Calculated properties

The initial uptake of bis(cyclopentadienyl)cobalt after the inhibitor (dimethylamino)trimethylsilane (100 Pa; a full layer wherever it stays) on Cu(111) (bare) versus SiOCH, represented by methylated amorphous SiO2 with 2.8 Si–CH3 and 1.4 OH per nm² (precursor gas at 10 Pa) was studied in transition-state theory on optB88-vdW//r2SCAN+rVV10 (no better than guessing on published processes) (remark: r2SCAN+rVV10 missed its lab check on sticking probabilities; first steps on ideal surfaces, not a film's selectivity; one patch of a glass that a learned potential made; the slab may have a lower form; this approach missed its lab check on selectivity; uptake on Cu(111) may be too high), where its log10 of the uptake rate on Cu(111) over that on SiOCH (150 °C) equals 9.6, its log10 of the uptake rate on Cu(111) over that on SiOCH (250 °C) equals 7.4 and its log10 of the uptake rate on Cu(111) over that on SiOCH (350 °C) equals 6.0.